Calculated properties

| Compound | Symmetry | System | Method | Remark | Result |
|---|---|---|---|---|---|
| Ba3 Mn1 Nb2 O9 | P-3m1 | neutral Vac<sub>O</sub> center (next to 1 Mn and 1 Nb), 30-atom cell, μ<sub>i</sub> = μ<sub>i</sub>(pure element) | r²SCAN+rVV10 | - | defect formation enthalpy ΔH<sub>f</sub> 6.18 eV |
| Al2 As3 In1 | Cc | B<sub>Al</sub> center (site 1 of 2), 1-in-12 replacement | LDA | - | theoretical largest eigenvalue gap in the neighborhood of the Fermi level 1.004 eV; theoretical energy gap between occupied and unoccupied states 1.004 eV |
| Co2PtPd | P4/mmm | (110) surface, 9.3 Å film | r²SCAN | - | vacuum work function 4.83 eV |
| As1 P5 | Cm | - | r²SCAN+D3(BJ) | - | theoretical bandgap 0.39 eV |
| Cd2 Mg3 O8 Zn3 | P3m1 | neutral Vac<sub>Mg</sub> center (site 1 of 3), 48-site supercell | PBEsol | - | total magnetization of the cell 1.993 Bohr magnetons; largest local magnetic moment (spin contribution) 0.275 Bohr magnetons |
| Ba2 O2 S2 Si1 | P2<sub>1</sub>/m | Cl<sub>S</sub> center (5-fold site), 1-in-8 replacement | M05-2X | - | theoretical largest eigenvalue gap in the neighborhood of the Fermi level 4.234 eV; theoretical energy gap between occupied and unoccupied states 4.234 eV; total magnetization of the cell 1 Bohr magnetons; largest local magnetic moment (spin contribution) 0.233 Bohr magnetons |
| monoclinic V<sub>6</sub>C<sub>5</sub> | C2/m | neutral Va<sub>C</sub> center (site 1 of 3), 33-site supercell | r²SCAN | - | average outward displacement of the defect's nearest neighbors 0.055 Å; maximum host-atom displacement 0.075 Å |
| Nb2 Pt1 Te6 | C2/m | Mo<sub>Nb</sub> center, 1-in-10 replacement | rVV10 | - | DOS within ~0.4 eV of E<sub>F</sub> 0.321 states/eV per atom |
| Ba2 Mn1 O6 Po1 | Fm-3m | - | PBEsol | not the ground state; without LO-TO splitting | ω<sub>max</sub>(Γ) 678 cm⁻¹ |
| La4 Mg3 Sc1 | - | slab model of the (110) surface, approximately 11 Å thick | HSE03 | - | vacuum work function 2.93 eV |
| Mo8 Nb1(110) surface | I4/mmm | slab thickness = 13.3 Å | r²SCAN+D3(BJ) | - | E<sub>surf</sub> 3.56 J/m2 |
| Fe2 Mn1 Ni3(100) surface | C2/m | slab thickness = 3.7 Å | PBEsol | - | magnetic moment per atom 1.74 μ_B/atom |